Al5Sb3As2 [Cm], +2.25% biaxial strain in the (001) plane / PBEsol / computed energy band gap: 0.94 eV
orthorhombic MoCo2 [Immm] / PBEsol / computed energy band gap: 0.00 eV